Relaxed structures from a DFT study of these cases:
- C on Ga's site with added H near the interface of Al2O3 on GaN(0001)
- C on Ga's site near the interface of Al2O3 on GaN(0001)

They can include metastable forms and reference structures, such as a clean host or a free molecule. Learned potentials proposed many of the starting structures, and made any amorphous part.

A periodic cell (Al52CGa74H4N75O79, charge +3), relaxed in r2SCAN:
285
Lattice="11.4785 0 0 -0.4415 11.47 0 -0.3313 -0.3754 23.6772" pbc="T T T"
N 7.877 5.487 0.044
N 0.815 10.084 0.046
N 8.758 2.447 0.105
N 2.542 4.003 0.09
N 10.97 4.784 0.142
N 0.354 1.69 0.195
N 4.769 6.258 0.181
N 6.982 8.548 0.167
N 3.93 9.359 0.226
N 6.559 0.166 0.251
N 1.704 7.059 0.263
N 10.06 7.829 0.288
N 9.177 10.896 0.268
Ga 5.182 1.478 0.688
Ga 2.176 2.193 0.705
Ga 7.372 3.73 0.677
Ga 10.486 3.007 0.774
Ga 4.33 4.465 0.76
Ga 1.24 5.243 0.811
Ga 9.587 6.005 0.809
Ga 6.574 6.746 0.785
Ga 3.5 7.566 0.833
Ga 0.355 8.351 0.832
Ga 2.562 10.624 0.755
Ga 10.982 11.339 0.791
Ga 8.32 0.727 0.855
Ga 8.705 9.089 0.881
Ga 5.694 9.826 0.853
N 5.195 1.45 2.681
N 2.125 2.218 2.677
N 10.503 2.986 2.727
N 7.4 3.732 2.682
N 4.319 4.502 2.725
N 6.539 6.8 2.749
N 2.542 10.634 2.727
N 10.958 11.393 2.744
N 8.296 0.699 2.79
N 1.233 5.271 2.751
N 9.612 6.023 2.761
N 3.446 7.574 2.773
N 0.354 8.331 2.772
N 8.728 9.107 2.814
N 5.653 9.867 2.794
Ga 3.437 0.954 3.339
Ga 0.363 1.724 3.34
Ga 5.646 3.225 3.341
Ga 6.519 0.198 3.386
Ga 8.731 2.492 3.377
Ga 2.559 3.994 3.36
Ga 10.945 4.763 3.386
Ga 7.841 5.504 3.364
Ga 4.772 6.287 3.366
Ga 1.681 7.048 3.384
Ga 10.053 7.81 3.382
Ga 6.963 8.582 3.419
Ga 3.871 9.369 3.377
Ga 0.788 10.115 3.376
Ga 9.186 10.897 3.399
N 3.409 0.961 5.318
N 0.358 1.746 5.308
N 8.739 2.482 5.345
N 5.632 3.237 5.312
N 2.545 4.02 5.326
N 7.832 5.528 5.325
N 4.755 6.326 5.329
N 1.668 7.052 5.338
N 10.042 7.818 5.344
N 0.746 10.105 5.34
N 6.52 0.202 5.351
N 10.94 4.775 5.351
N 6.955 8.622 5.375
N 3.835 9.39 5.357
N 9.198 10.903 5.372
Ga -0.075 -0.021 5.915
Ga 4.319 4.533 5.926
Ga 0.333 8.301 5.931
Ga 2.492 10.66 5.905
Ga 8.298 0.695 5.988
Ga 5.177 1.462 5.956
Ga 2.109 2.253 5.972
Ga 10.502 2.995 5.973
Ga 7.396 3.747 5.954
Ga 1.221 5.282 5.987
Ga 9.591 6.034 5.96
Ga 6.527 6.821 5.957
Ga 3.419 7.589 5.958
Ga 8.741 9.111 5.983
Ga 5.609 9.895 5.975
N 0.195 0.108 7.942
N 5.131 1.438 7.921
N 2.133 2.319 7.946
N 10.51 2.994 7.949
N 7.388 3.731 7.913
N 4.327 4.573 7.878
N 9.56 6.015 7.919
N 6.536 6.86 7.914
N 3.404 7.623 7.927
N 0.337 8.17 7.93
N 8.745 9.116 7.945
N 5.51 9.922 7.942
N 2.155 10.707 7.93
N 8.364 0.64 7.957
N 1.204 5.303 7.978
C 0.74 10.55 8.158
N 0.069 9.477 8.417
Ga 8.733 2.459 8.539
Ga 5.603 3.251 8.502
Ga 2.593 4.073 8.546
Ga 7.806 5.528 8.549
Ga 4.77 6.357 8.491
Ga 6.937 8.677 8.514
Ga 6.523 0.22 8.553
Ga 3.355 0.998 8.601
Ga 10.884 4.792 8.574
Ga 1.706 7.054 8.632
Ga 9.989 7.76 8.605
Ga 3.711 9.413 8.57
Ga 9.377 10.847 8.59
Ga 0.406 1.853 8.661
N 5.587 3.291 10.434
N 4.746 6.39 10.423
N 6.471 0.288 10.506
N 8.714 2.495 10.483
N 2.58 4.07 10.512
N 7.786 5.566 10.52
N 6.981 8.738 10.459
N 3.756 9.463 10.527
N 3.334 0.963 10.573
N 10.85 4.805 10.556
N 1.655 7.138 10.621
N 10.055 7.796 10.574
N 9.287 10.937 10.566
N 0.339 1.737 10.652
Ga 7.352 3.753 11.046
Ga 1.19 5.291 11.015
Ga 6.494 6.918 11.028
Ga 8.267 0.711 11.143
Ga 10.43 3.01 11.143
Ga 4.361 4.618 11.075
Ga 3.464 7.643 11.129
Ga 8.779 9.164 11.119
Ga 5.608 9.972 11.061
Ga 5.13 1.557 11.163
Ga 2.109 2.325 11.216
Ga 9.499 6.043 11.285
Ga 2.534 10.706 11.342
Ga 0.271 8.254 11.381
O 0.716 10.129 11.379
Ga -0.158 0.046 11.486
H 8.342 0.597 12.677
O 1.029 5.112 12.834
O 6.557 7.403 12.794
O 7.259 3.39 12.867
O 4.705 4.766 12.936
O 3.867 7.558 12.923
O 5.375 10.021 12.902
O 4.806 1.885 12.956
O 1.788 2.569 13.034
O 9.136 8.965 12.975
O 10.331 3.017 13.078
O 9.006 6.149 13.162
O 0.198 7.895 13.303
O 2.603 10.941 13.267
O -0.047 0.107 13.546
Al 8.098 7.664 13.614
Al 5.556 3.298 13.751
Al 0.409 3.692 13.78
Al 5.318 8.362 13.835
Al 8.65 2.901 13.875
Al 4.008 6.087 13.92
Al 0.82 6.388 14.018
Al 4.263 10.874 13.992
Al 10.476 8.958 14.34
Al 1.146 11.156 14.306
Al 2.73 2.505 14.527
O 8.578 1.289 14.715
O -0.353 5.231 14.821
O 2.427 6.188 14.77
O 6.999 8.538 14.847
Al 10.145 0.424 14.912
O 4.093 3.543 15.032
Al 9.286 5.708 14.956
O 4.343 9.433 15.028
O 5.098 6.835 15.051
O 5.229 0.607 15.164
O 6.628 2.931 15.213
O 8.963 3.972 15.184
O 9.668 7.563 15.207
O 0.601 9.737 15.242
O 9.409 10.199 15.244
O 1.291 3.294 15.336
O 2.19 0.974 15.402
Al 6.94 1.146 15.573
O 7.523 5.869 15.7
Al 7.934 9.576 15.965
Al 6.505 7.254 16.153
O 10.812 1.343 16.287
Al 7.473 4.127 16.327
O 7.014 10.969 16.392
Al 2.427 6.488 16.525
Al 0.991 2.002 16.639
Al -0.155 5 16.62
Al 4.093 9.144 16.717
Al 4.667 0.88 16.839
Al 4.358 3.954 16.757
O 2.562 8.243 16.77
O 0.747 6.434 16.867
Al 0.978 9.146 16.919
O 9.723 5.747 17.028
O 7.96 8.227 17.112
Al 9.616 7.544 17.172
O 6.289 1.455 17.3
O 3.818 2.353 17.353
O 5.953 4.45 17.399
O 3.254 5.211 17.407
O 5.322 7.998 17.358
O 10.788 8.88 17.427
O -0.007 3.452 17.473
O 4.028 10.736 17.538
Al 9.876 2.309 17.688
O 8.613 3.591 17.706
Al 7.293 0.249 18.005
O 1.586 1.415 18.24
O 8.843 0.932 18.261
O 1.602 9.851 18.473
Al 9.092 5.081 18.68
O 9.771 7.287 19.036
Al 3.31 2.317 19.1
Al 5.099 7.644 19.088
Al 5.909 4.606 19.24
Al 10.311 9.249 19.152
Al 1.584 -0.055 19.263
O 2.134 3.699 19.341
O 6.011 10.793 19.251
O -0.572 10.971 19.307
O 10.6 2.128 19.372
Al 0.323 3.421 19.418
O 10.755 4.928 19.418
Al 2.942 5.321 19.396
O 4.669 5.981 19.423
O 1.706 6.646 19.434
O 3.787 8.803 19.419
O 8.72 10.078 19.356
Al 4.187 10.629 19.454
Al 9.92 0.46 19.607
O 3.483 0.569 19.632
O 4.821 3.251 19.699
O 7.588 5.109 19.671
Al 1.986 8.44 19.68
Al -0.167 6.649 19.82
O 6.528 8.056 19.945
Al 7.167 9.635 19.884
O 0.183 8.498 20.114
O 1.632 -0.305 21.151
O 9.305 0.622 21.322
O 6.761 2.086 21.317
O 0.535 3.574 21.318
O 3.057 5.125 21.314
O 4.046 10.597 21.367
O 3.388 2.274 21.517
O 5.835 4.769 21.511
O 2.094 8.637 21.497
Al 5.267 2.93 21.574
O 8.998 3.839 21.578
O 10.806 6.29 21.552
O 7.271 9.728 21.646
Al 3.205 0.437 21.706
Al 7.635 5.109 21.664
O 8.043 6.892 21.72
O 10.052 9.251 21.732
O 4.856 7.625 21.752
Al 0.51 9.566 21.778
Al 8.369 2.12 21.895
Al 2.238 3.637 21.889
Al 10.631 4.503 21.949
Al 6.657 8.045 21.912
Al 4.497 5.882 21.998
Al 9.65 7.51 22.134
Al 3.706 8.983 22.06
Al 8.79 10.478 22.12
H 6.259 -0.248 22.907
H 0.007 1.302 22.851
H 1.377 6.71 22.919
N 5.274 2.858 23.642
N 3.117 0.508 23.665

A periodic cell (Al52CGa74H4N75O79, charge +1), relaxed in r2SCAN:
285
Lattice="11.4785 0 0 -0.4415 11.47 0 -0.3313 -0.3754 23.6772" pbc="T T T"
N 7.859 5.502 0.045
N 0.796 10.095 0.042
N 8.742 2.461 0.125
N 2.526 4.009 0.091
N 10.953 4.79 0.138
N 0.339 1.695 0.207
N 4.747 6.272 0.177
N 6.96 8.564 0.164
N 3.904 9.373 0.195
N 6.541 0.179 0.257
N 1.686 7.067 0.255
N 10.04 7.838 0.294
N 9.157 10.897 0.291
Ga 5.158 1.49 0.688
Ga 2.161 2.199 0.717
Ga 7.355 3.744 0.683
Ga 2.545 10.634 0.75
Ga 10.476 3.013 0.786
Ga 4.313 4.476 0.76
Ga 1.225 5.249 0.808
Ga 9.572 6.009 0.809
Ga 6.555 6.758 0.78
Ga 3.481 7.584 0.828
Ga 0.339 8.36 0.828
Ga 5.663 9.834 0.844
Ga 10.967 11.343 0.804
Ga 8.305 0.736 0.868
Ga 8.683 9.094 0.895
N 5.181 1.448 2.688
N 2.113 2.209 2.696
N 10.505 2.975 2.742
N 7.394 3.735 2.688
N 4.306 4.503 2.725
N 1.224 5.27 2.748
N 6.528 6.8 2.744
N 2.535 10.632 2.719
N 8.294 0.694 2.802
N 9.606 6.018 2.759
N 3.434 7.582 2.769
N 0.345 8.33 2.761
N 8.718 9.107 2.824
N 5.635 9.865 2.788
N 10.955 11.382 2.75
Ga 5.637 3.227 3.34
Ga 6.51 0.194 3.382
Ga 3.428 0.939 3.361
Ga 0.355 1.699 3.376
Ga 8.725 2.493 3.381
Ga 2.547 3.991 3.366
Ga 10.94 4.759 3.395
Ga 7.835 5.507 3.369
Ga 4.758 6.289 3.365
Ga 1.666 7.051 3.395
Ga 10.051 7.807 3.391
Ga 6.95 8.581 3.418
Ga 3.853 9.374 3.397
Ga 0.789 10.104 3.387
Ga 9.192 10.892 3.424
N 6.529 0.192 5.339
N 3.412 0.931 5.344
N 8.738 2.475 5.343
N 5.634 3.233 5.306
N 2.538 4.002 5.328
N 7.833 5.524 5.325
N 4.749 6.315 5.323
N 1.657 7.044 5.332
N 10.037 7.805 5.331
N 0.77 10.073 5.323
N 0.354 1.682 5.355
N 10.937 4.752 5.354
N 6.948 8.612 5.368
N 3.825 9.393 5.378
N 9.225 10.892 5.401
Ga 5.189 1.454 5.947
Ga 4.313 4.521 5.927
Ga 8.306 0.685 5.977
Ga 2.109 2.231 5.976
Ga 10.508 2.967 5.978
Ga 7.401 3.744 5.958
Ga 1.217 5.279 5.998
Ga 9.599 6.03 5.974
Ga 6.521 6.811 5.957
Ga 3.405 7.578 5.957
Ga 0.321 8.297 6.027
Ga 8.742 9.091 5.978
Ga 5.61 9.889 5.976
Ga 2.46 10.637 5.994
Ga -0.462 11.355 6.009
N 8.357 0.65 7.937
N 5.182 1.452 7.9
N 2.115 2.261 7.94
N 10.524 2.942 7.946
N 7.409 3.735 7.913
N 4.322 4.545 7.876
N 9.574 6.012 7.928
N 6.523 6.843 7.906
N 3.384 7.606 7.911
N 0.296 8.262 7.905
N 8.749 9.102 7.932
N 5.544 9.918 7.929
N 1.211 5.271 7.976
N 2.213 10.694 8.041
N -0.208 11.284 8.059
Ga 5.63 3.257 8.511
Ga 2.58 4.041 8.543
Ga 4.746 6.343 8.492
Ga 6.942 8.65 8.519
Ga 6.531 0.212 8.572
Ga 3.434 1.033 8.599
Ga 8.741 2.457 8.552
Ga 10.897 4.772 8.575
Ga 7.82 5.541 8.556
Ga 1.606 7.119 8.556
Ga 10.089 7.803 8.555
Ga 3.758 9.38 8.561
Ga 9.27 10.837 8.591
Ga 0.392 1.753 8.651
C 0.934 10.678 8.719
N 0.884 10.446 10.046
N 5.627 3.29 10.439
N 4.753 6.365 10.416
N 6.491 0.286 10.519
N 3.437 1.011 10.527
N 8.738 2.478 10.489
N 2.607 4.023 10.504
N 7.783 5.56 10.523
N 10.033 7.779 10.542
N 6.967 8.707 10.452
N 3.833 9.407 10.477
N 9.222 10.9 10.511
N 0.344 1.707 10.62
N 10.863 4.784 10.562
N 1.677 7.079 10.583
Ga 1.219 5.224 11.015
Ga 7.385 3.743 11.054
Ga 4.381 4.599 11.079
Ga 6.486 6.905 11.07
Ga 3.472 7.627 11.111
Ga 8.745 9.138 11.106
Ga 5.618 9.962 11.08
Ga 2.563 10.693 11.103
Ga -0.064 -0.153 11.171
Ga 8.287 0.695 11.181
Ga 5.164 1.57 11.196
Ga 2.133 2.263 11.191
Ga 10.464 2.972 11.157
Ga 9.489 6.016 11.285
Ga 0.233 8.018 11.347
H 8.356 0.583 12.708
O 1.112 5.004 12.845
O 6.553 7.415 12.832
O 7.308 3.36 12.87
O 4.791 4.81 12.918
O 3.858 7.538 12.904
O 9.063 8.936 12.918
O 5.292 10.042 12.883
O -0.15 10.543 12.869
O 4.737 1.978 12.972
O 1.847 2.439 13.013
O 2.529 10.831 12.981
O 10.397 3.006 13.083
O 9.012 6.127 13.14
O 0.203 7.769 13.205
Al 8.106 7.664 13.67
Al 5.61 3.337 13.763
Al 0.532 3.547 13.797
Al 5.27 8.434 13.818
Al 8.724 2.916 13.887
Al 4.043 6.092 13.922
Al 0.858 6.314 13.992
Al 4.101 10.957 13.958
Al 10.549 9.147 14.072
Al 1.119 11.092 14.197
Al 2.922 2.361 14.446
O 8.659 1.34 14.733
O -0.281 5.187 14.846
O 2.451 6.174 14.775
O 6.957 8.645 14.849
Al 9.341 5.74 14.926
O 5.568 0.484 15.005
O 0.406 0.757 15.028
O 4.138 3.602 14.987
O 4.213 9.461 14.972
O 3.109 0.671 15.111
O 5.078 6.899 15.066
O 9.653 7.629 15.098
O 6.663 2.987 15.228
O 8.969 4.027 15.183
O 0.686 9.609 15.176
O 9.445 10.251 15.157
Al 10.146 0.505 15.329
O 1.422 3.083 15.33
Al 7.047 1.185 15.594
O 7.521 5.958 15.643
Al 7.973 9.653 15.927
Al 6.5 7.34 16.131
Al 7.464 4.231 16.296
Al 4.544 0.837 16.504
Al 2.431 6.497 16.519
Al 0.663 1.958 16.588
O 7.293 11.111 16.554
Al 4.345 3.962 16.718
Al -0.164 5.074 16.654
Al 4.066 9.173 16.664
O 10.375 1.436 16.794
O 2.583 8.228 16.823
O 9.722 5.834 16.946
O 0.742 6.519 16.865
Al 0.969 9.104 16.859
Al 9.617 7.618 17.035
O 7.971 8.287 17.07
O 6.175 1.444 17.212
O 3.829 2.354 17.258
O 5.924 4.528 17.366
O 3.228 5.21 17.415
O 5.326 8.072 17.353
O 10.759 8.926 17.415
O 0.009 3.544 17.484
O 3.99 10.765 17.466
O 8.526 3.815 17.765
O 1.535 1.351 18.046
Al 9.613 2.462 17.993
Al 7.18 0.374 18.082
O 1.55 9.851 18.451
O 8.537 1.199 18.733
Al 9.06 5.357 18.694
Al 3.322 2.32 18.955
O 9.697 7.229 18.985
Al 5.071 7.689 19.069
Al 10.278 9.324 19.108
Al 1.543 -0.022 19.183
Al 5.892 4.645 19.197
O 2.142 3.664 19.335
O 5.922 10.812 19.256
O -0.621 11.033 19.306
Al 0.322 3.487 19.384
O 10.725 4.975 19.407
Al 2.932 5.319 19.378
O 4.649 6.019 19.417
O 1.676 6.646 19.445
O 3.745 8.827 19.422
O 8.687 10.131 19.36
Al 4.106 10.666 19.37
O 10.6 2.2 19.486
O 3.396 0.612 19.597
Al 1.941 8.454 19.643
Al 9.879 0.519 19.687
O 4.811 3.274 19.662
O 7.538 5.208 19.703
Al -0.197 6.676 19.812
O 6.496 8.106 19.943
Al 7.119 9.695 19.875
O 0.111 8.508 20.07
O 1.586 -0.277 21.133
O 0.54 3.648 21.309
O 3.046 5.136 21.301
O 3.981 10.631 21.331
O 9.329 0.642 21.416
O 6.734 2.093 21.352
O 5.802 4.776 21.533
O 10.769 6.317 21.548
O 2.037 8.654 21.469
O 3.409 2.293 21.561
Al 5.239 2.944 21.561
O 8.967 3.862 21.584
O 7.245 9.766 21.645
Al 3.164 0.465 21.683
Al 7.601 5.136 21.653
O 8.014 6.926 21.73
O 4.826 7.648 21.748
O 10.03 9.269 21.746
Al 0.477 9.601 21.767
Al 8.348 2.139 21.911
Al 2.236 3.646 21.879
Al 10.608 4.523 21.938
Al 6.628 8.078 21.898
Al 4.476 5.901 21.991
Al 3.661 9.011 22.016
Al 9.623 7.532 22.145
Al 8.769 10.487 22.148
H 6.247 -0.227 22.912
H -0.013 1.301 22.862
H 1.36 6.716 22.911
N 3.092 0.518 23.663
N 5.261 2.87 23.663

A periodic cell (Al52CGa74H4N75O79, net moment 1 μB), relaxed in r2SCAN:
285
Lattice="11.4785 0 0 -0.4415 11.47 0 -0.3313 -0.3754 23.6772" pbc="T T T"
N 7.858 5.501 0.041
N 0.789 10.091 0.023
N 8.736 2.462 0.108
N 2.524 4.011 0.075
N 10.95 4.792 0.115
N 6.959 8.556 0.148
N 6.535 0.177 0.227
N 0.334 1.698 0.174
N 4.747 6.268 0.171
N 1.685 7.062 0.238
N 3.905 9.367 0.179
N 10.037 7.834 0.284
N 9.145 10.891 0.274
Ga 5.158 1.489 0.668
Ga 2.157 2.201 0.69
Ga 7.351 3.742 0.674
Ga 2.547 10.633 0.719
Ga 8.295 0.737 0.844
Ga 10.472 3.016 0.76
Ga 4.309 4.472 0.751
Ga 1.22 5.246 0.793
Ga 9.573 6.006 0.798
Ga 6.554 6.753 0.772
Ga 3.48 7.577 0.81
Ga 0.338 8.354 0.805
Ga 5.667 9.832 0.819
Ga 10.958 11.347 0.767
Ga 8.679 9.086 0.877
N 5.187 1.448 2.662
N 2.113 2.21 2.663
N 10.501 2.979 2.714
N 7.395 3.734 2.678
N 4.306 4.494 2.716
N 1.225 5.269 2.738
N 6.531 6.792 2.734
N 3.436 7.568 2.749
N 0.351 8.327 2.738
N 2.549 10.633 2.679
N 10.947 11.388 2.707
N 8.286 0.698 2.772
N 9.612 6.018 2.752
N 8.721 9.094 2.802
N 5.649 9.861 2.758
Ga 3.432 0.943 3.327
Ga 0.354 1.704 3.339
Ga 5.64 3.219 3.335
Ga 0.795 10.119 3.323
Ga 6.509 0.191 3.366
Ga 8.728 2.489 3.367
Ga 2.546 3.984 3.358
Ga 10.942 4.753 3.386
Ga 7.842 5.503 3.363
Ga 4.761 6.279 3.355
Ga 1.67 7.05 3.379
Ga 10.059 7.807 3.376
Ga 6.953 8.574 3.403
Ga 3.867 9.364 3.355
Ga 9.18 10.889 3.379
N 0.785 10.113 5.24
N 6.524 0.184 5.32
N 3.42 0.938 5.294
N 0.353 1.691 5.303
N 8.746 2.469 5.325
N 5.643 3.222 5.301
N 2.535 3.995 5.321
N 10.945 4.746 5.344
N 7.856 5.521 5.319
N 4.757 6.296 5.31
N 1.658 7.058 5.333
N 10.07 7.816 5.333
N 6.96 8.595 5.349
N 3.856 9.364 5.312
N 9.195 10.88 5.332
Ga 5.181 1.44 5.949
Ga 4.314 4.503 5.925
Ga 6.531 6.797 5.949
Ga 3.429 7.573 5.944
Ga 0.354 8.37 5.933
Ga 2.508 10.626 5.916
Ga -0.502 11.367 5.927
Ga 8.303 0.677 5.959
Ga 2.105 2.209 5.966
Ga 10.518 2.953 5.978
Ga 7.413 3.737 5.953
Ga 1.222 5.28 5.99
Ga 9.623 6.033 5.968
Ga 8.744 9.093 5.963
Ga 5.62 9.874 5.959
N 8.358 0.631 7.913
N 5.133 1.399 7.899
N 2.098 2.217 7.926
N 10.562 2.89 7.942
N 7.428 3.73 7.903
N 4.312 4.513 7.867
N 9.662 6.069 7.92
N 6.543 6.815 7.891
N 3.419 7.583 7.891
N 0.435 8.689 7.913
N 8.754 9.089 7.91
N 5.554 9.886 7.906
N 2.194 10.536 7.894
N -0.262 11.138 7.91
N 1.208 5.346 7.962
C 0.789 10.118 8.162
Ga 8.759 2.432 8.542
Ga 5.624 3.216 8.498
Ga 2.562 4.012 8.546
Ga 4.766 6.306 8.49
Ga 6.95 8.625 8.513
Ga 6.526 0.187 8.551
Ga 3.343 0.889 8.6
Ga 0.409 1.582 8.647
Ga 10.922 4.738 8.58
Ga 7.867 5.544 8.554
Ga 1.664 7.18 8.597
Ga 10.114 7.877 8.601
Ga 3.752 9.372 8.553
Ga 9.29 10.825 8.583
N 5.635 3.252 10.416
N 4.782 6.327 10.408
N 6.996 8.671 10.439
N 6.503 0.247 10.489
N 3.395 0.908 10.539
N 8.748 2.447 10.472
N 2.598 3.976 10.502
N 10.88 4.733 10.546
N 7.823 5.533 10.51
N 10.092 7.757 10.536
N 3.844 9.389 10.476
N 9.25 10.886 10.511
N 0.356 1.615 10.623
N 1.692 7.04 10.557
N 0.812 9.992 10.776
Ga 7.399 3.715 11.039
Ga 1.225 5.228 10.998
Ga 5.629 9.923 11.043
Ga 5.15 1.512 11.149
Ga 10.487 2.913 11.132
Ga 4.38 4.557 11.061
Ga 6.519 6.871 11.065
Ga 3.486 7.597 11.086
Ga 8.79 9.113 11.091
Ga 8.301 0.657 11.161
Ga 2.128 2.208 11.216
Ga 2.496 10.594 11.25
Ga 9.547 6.023 11.263
Ga 0.358 8.273 11.301
Ga -0.47 11.232 11.333
H 8.337 0.594 12.695
O 1.092 5.051 12.831
O 6.6 7.385 12.828
O 4.822 1.932 12.918
O 7.323 3.375 12.864
O 4.77 4.776 12.903
O 3.888 7.504 12.884
O 9.081 8.981 12.922
O 5.35 9.984 12.862
O 1.833 2.476 13.055
O 10.393 3.006 13.07
O 9.041 6.137 13.122
O 2.578 10.882 13.149
O 0.205 7.86 13.215
O -0.313 10.794 13.197
Al 5.604 3.307 13.729
Al 8.158 7.683 13.662
Al 0.494 3.614 13.787
Al 5.309 8.371 13.8
Al 8.727 2.899 13.878
Al 4.026 6.06 13.913
Al 4.198 10.879 13.926
Al 0.831 6.389 13.952
Al 10.576 9.236 14.085
Al 1.136 11.172 14.341
Al 2.808 2.434 14.562
O 8.646 1.325 14.743
O -0.302 5.236 14.822
O 2.429 6.2 14.76
Al 9.332 5.735 14.904
O 6.968 8.618 14.853
O 5.514 0.477 15.01
O 4.109 3.614 14.993
O 4.273 9.412 14.968
O 5.088 6.847 15.053
O 9.623 7.62 15.107
O 0.426 0.811 15.228
O 6.642 2.98 15.217
O 8.972 4.014 15.18
O 3.011 0.804 15.279
O 0.722 9.651 15.257
O 9.438 10.245 15.256
Al 10.151 0.506 15.364
O 1.329 3.188 15.37
Al 7.011 1.175 15.584
O 7.528 5.938 15.654
Al 7.947 9.641 15.954
Al 6.499 7.314 16.123
Al 7.455 4.221 16.283
Al 4.476 0.859 16.497
Al 2.42 6.502 16.506
Al -0.159 5.065 16.624
O 7.223 11.092 16.558
Al 0.608 1.994 16.656
Al 4.337 3.978 16.724
Al 4.071 9.166 16.656
O 10.298 1.459 16.844
O 0.744 6.501 16.887
O 2.587 8.225 16.853
Al 0.977 9.111 16.901
O 9.731 5.825 16.973
Al 9.612 7.61 17.014
O 7.96 8.271 17.093
O 6.132 1.454 17.201
O 3.805 2.392 17.294
O 5.321 8.054 17.345
O 5.915 4.534 17.364
O 3.223 5.226 17.418
O 10.768 8.892 17.442
O -0.012 3.57 17.524
O 3.967 10.761 17.455
O 8.486 3.825 17.775
Al 9.526 2.457 18.036
Al 7.12 0.373 18.074
O 1.489 1.423 18.152
O 1.553 9.868 18.484
Al 9.054 5.364 18.699
O 8.467 1.185 18.767
Al 3.287 2.333 18.978
O 9.689 7.228 19.016
Al 5.065 7.68 19.058
Al 10.256 9.3 19.118
Al 1.517 -0.011 19.215
Al 5.886 4.642 19.191
O 5.889 10.797 19.25
O -0.644 11.022 19.308
Al 0.299 3.465 19.388
O 2.127 3.692 19.364
Al 2.919 5.332 19.373
O 4.642 6.015 19.424
O 3.74 8.814 19.427
O 8.668 10.124 19.357
Al 4.076 10.657 19.352
O 10.537 2.202 19.507
O 10.691 4.959 19.475
O 1.662 6.65 19.457
O 3.389 0.612 19.603
Al 9.845 0.5 19.677
O 4.805 3.279 19.675
O 7.525 5.211 19.708
Al 1.936 8.452 19.65
Al -0.204 6.671 19.82
O 6.49 8.095 19.935
Al 7.097 9.691 19.861
O 0.107 8.511 20.084
O 1.571 -0.272 21.138
O 6.722 2.085 21.347
O 0.526 3.614 21.316
O 3.033 5.15 21.307
O 3.97 10.626 21.322
O 9.311 0.631 21.412
O 3.398 2.295 21.549
O 5.798 4.775 21.541
O 2.034 8.655 21.47
Al 5.233 2.946 21.551
O 8.951 3.86 21.582
Al 7.593 5.133 21.648
O 10.784 6.327 21.565
O 7.223 9.761 21.633
Al 3.161 0.465 21.667
O 8.011 6.921 21.724
O 4.824 7.643 21.744
O 10.011 9.265 21.735
Al 0.466 9.594 21.753
Al 8.339 2.135 21.895
Al 2.228 3.651 21.859
Al 10.599 4.524 21.903
Al 6.623 8.07 21.883
Al 4.471 5.899 21.985
Al 3.661 9.006 22.001
Al 9.618 7.528 22.135
Al 8.748 10.478 22.133
H -0.016 1.314 22.829
H 6.238 -0.227 22.883
H 1.358 6.707 22.894
N 3.091 0.519 23.641
N 5.257 2.87 23.652
